With RPBE, we obtain for the (110) surface of TiTaC2 (P4/mmm) an adsorption energy of H by RPBE of 0.22 eV, an adsorption energy of OH by RPBE of -0.294 eV and an adsorption energy of H less that of OH by RPBE of 0.51 eV.
Calculations on UNiOs2 (Fm-3m) with r2SCAN meta-GGA yield a density of 17.72 g/cm³, an energy above competing phases of 506 meV/atom, a cohesive energy of 6.29 eV/atom and a states at Fermi level of 1.46 per eV per atom.
Calculations on Nb$_2$TaO$_6$(102) surface (P4$_2$/mnm, tetragonal) with DFT (PBEsol) yield a work function of 3.99 eV.
With r2SCAN meta-GGA, we obtain for Ga4NbO8 (C2/m) a formation energy of -2.23 eV/atom.